Formula  Space group  Case  measured  Method  Remark  Result
Sc4C3N  Pm-3m  -  -  MACE-MPA-0 (machine-learned potential)  -  shear modulus (VRH average) 77.09 GPa; Hill-averaged Young's modulus 198.3 GPa; maximum zone-centre vibrational frequency of the computational cell 503.1 cm^-1; alloy formation enthalpy from the Fm-3m parent compounds ScN and ScC 55.13 meV per atom; ν$_{VRH}$ 0.286; longitudinal wave speed c$_{L}$ in a polycrystal 8.241 km s⁻¹
Mn2CoNi  P4/mmm  (110) surface, 8.1 Å film  -  MEAM (force field)  -  γ$_{surf}$ 1.08 J/m²
gray tin (tin)  -  (001) surface, 6.6 Å film with H-terminated surfaces  -  revPBE  -  ionisation energy 4.96 eV
δ-Ni$_{3}$Sb(100) surface  -  8.6 Å slab  -  DFT-PBE  -  γ$_{surf}$ 1.16 J/m²
InGaSb2  R3m  Te substituting for Sb (next to 4 In), 6.25% Te  -  DFT-PBE  doubtful  N(E) within ~0.4 eV of E$_{F}$ 0.109 states/eV per atom
vulcanite copper monotelluride  Pmmn, No. 59  Bi-on-Te substitution, dopant: Bi, 25%  -  r²SCAN+D3(BJ)  -  lattice constant a 3.187 angstrom; b lattice parameter 3.916 angstrom; c 7.157 angstrom; ⟨d⟩ from the doped site to its 4 NNs 2.775 angstrom; change in average atomic volume -0.353 %
monoclinic W$_{2}$Se$_{3}$S  Cm, No. 8  2D form, 1 layer thick  -  DFT (LDA)  doubtful: it includes the strain energy of another functional's geometry  formation energy from the elements -0.61 eV/atom
monoclinic Sr$_{2}$CaMgC$_{4}$O$_{12}$  Pm, No. 6  -  -  DFT-r2SCAN  -  average nearest-neighbor distance around Ca (CN = 7) 2.467 angstrom; average nearest-neighbor distance around Mg (CN = 7) 2.227 angstrom
(010)-oriented monoclinic BaSrRh₄Ge₄ surface  C2/m  6.3 Å thick  -  DFT-PBE  doubtful: it includes the strain energy of another functional's geometry  γ$_{surf}$ 1.15 J/m²
orthorhombic LuSc$_{2}$F$_{9}$  Cmmm, No. 65  neutral F monovacancy (site 3 of 4), 24-atom supercell  -  DFT-HSE06  -  theoretical max. energy gap near E$_{F}$ 6.728 eV; theoretical electronic gap between occupied and empty levels 1.428 eV; total magnetization of the cell 1 μ_B; largest on-site spin moment 0.196 μ_B
V6GaGe  Pm-3  neutral Ga-on-Ge antisite, 32-atom cell  -  DFT-PBEsol  doubtful  N(E) within ~0.4 eV of E$_{F}$ 1.350 states/eV per atom; near-E$_{F}$ spin polarization -6.20 %
monoclinic SnPbSi$_{4}$C$_{3}$Ge$_{3}$  Cm, No. 8  -  -  r²SCAN+D3(BJ)  -  N(E) within ~0.4 eV of E$_{F}$ 0.215 states/eV per atom
tetragonal WReO$_{6}$  P4/mmm, No. 123  neutral Re monovacancy, 32-atom supercell  -  DFT-PBEsol  -  average outward movement of the atoms coordinating the defect site 0.055 angstrom; maximum atomic displacement in the host lattice 0.218 angstrom
GeC (germanium carbide)  -  neutral C monovacancy in a sheet, carbon-rich, 32 atoms/cell  -  DFT-PBEsol  doubtful  formation enthalpy 1.42 eV
monoclinic SnSi$_{3}$O$_{8}$  C2, No. 5  -  -  rigid-ion Morse (force field)  -  shear modulus (VRH average) 21.66 GPa; Hill-averaged Young's modulus 37.68 GPa; ν$_{VRH}$ -0.130; longitudinal wave speed c$_{L}$ in a polycrystal 3.539 km s⁻¹; transverse elastic wave velocity in the polycrystal 2.643 km s⁻¹; elastic-constant Debye temperature T$_{D}$ 344.7 K
Ge (germanium)  -  (111) surface, 10.0 Å film with H-terminated surfaces  -  PET-OMAD-S (machine-learned potential)  -  surface formation energy with respect to the bulk and H$_{2}$ molecules 0.278 J/m²
orthorhombic magnesium silicon nitride  Pna2$_{1}$, No. 33  -  band gap = 5.6 eV (X-ray emission and absorption)  HSE06@PBE  -  theoretical max. energy gap near E$_{F}$ 5.500 eV; theoretical electronic gap between occupied and empty levels 5.500 eV
double perovskite barium zinc tungstate  -  neutral Zn monovacancy, relative to the pure elements, supercell of 40 atoms  -  DFT-r2SCAN  -  formation enthalpy 6.64 eV
orthorhombic PtGe$_{2}$ (platinum digermanide)  Pnnm, No. 58  -  -  DFT-PBE  -  formation energy from the elements -0.34 eV/atom
orthorhombic YCoNi$_{4}$  Cmmm, No. 65  -  -  revPBE  doubtful: it includes the strain energy of another functional's geometry  alloy formation enthalpy from the P6/mmm parent compounds YNi$_{5}$ and YCo$_{5}$ 8.760 meV per atom
LaSc7  P-6m2  -  -  PET-OMat-S (machine-learned potential)  -  elastic-constant Debye temperature T$_{D}$ 280.1 K
tetragonal Co$_{2}$ZrSi$_{2}$(100) surface  I4/mmm, No. 139  3.7 Å slab  -  DFT-PBEsol  -  γ$_{surf}$ 2.65 J/m²
orthorhombic CaC$_{2}$ (calcium carbide)  Cmcm, No. 63  -  -  DFT-PBEsol  -  N(E) within ~0.2 eV of E$_{F}$ 0.184 states/eV per atom
cubic CsKMnH$_{6}$(110) surface  F-43m, No. 216  12.0 Å slab  -  DFT-PBE  -  largest on-site spin moment 2.843 μ_B
tetragonal Na$_{6}$AsPS$_{8}$  P-4, No. 81  -  -  PET-OMat-S+D3(BJ) (machine-learned potential)  -  formation energy from the elements -0.96 eV/atom
monoclinic W$_{2}$HfMoS$_{4}$Se$_{4}$  Pm, No. 6  -  -  DFT (LDA)  doubtful: it includes the strain energy of another functional's geometry  alloy formation enthalpy from the Pm parent compounds WMoS$_{2}$Se$_{2}$ and WHfS$_{2}$Se$_{2}$ -4.411 meV per atom
orthorhombic Ba$_{2}$TiSnO$_{6}$  Pmm2, No. 25  Cl-on-O substitution (site 5 of 5), 1/24 substitution  -  DFT-PBE  -  theoretical max. energy gap near E$_{F}$ 1.271 eV; theoretical electronic gap between occupied and empty levels 0.000 eV
Ru4Ge3C  R3  neutral Ru vacancy (site 1 of 2), 32-atom cell, from the pure elements  -  DFT-PBE  -  formation enthalpy 0.83 eV
SbAs (antimony arsenide)  -  (11-20)-oriented film, approximately 10 Å thick  -  DFT-PBE  doubtful  N(E) within ~0.2 eV of E$_{F}$ 0.121 states/eV per atom
GaInO3  R32  Zn substituting for In, 1 in 8  -  DFT-r2SCAN  -  lattice constant a 5.256 angstrom; c 13.91 angstrom; ⟨d⟩ from the doped site to its 6 NNs 2.136 angstrom; change in average atomic volume -1.114 %
rhombohedral ScBiO$_{3}$  R3c, No. 161  -  -  WC  -  formation energy from the elements -2.47 eV/atom
tetragonal MgCuAs  P4/nmm, No. 129  -  -  DFT-PBEsol  -  N(E) within ~0.2 eV of E$_{F}$ 0.064 states/eV per atom